Calculated properties

r2SCAN+D4 run on CaCuO2 (P4/mmm), F substituting for O, 1 in 16 finished: density of electronic states g(E) within roughly 0.4 eV on either side of the Fermi level = 0.159 states/eV per atom
r2SCAN-L run on LaAg6Al6 (C2/m, no. 12), neutral point defect Al(Ag) (site 1 of 3), cell size N_atoms = 26 finished: density of electronic states g(E) within roughly 0.4 eV on either side of the Fermi level = 0.333 states/eV per atom